## Ga2Al3P5 (space group R3m)
DFT (LDA) results
hole mass (harmonic mean over directions): 0.264 m_e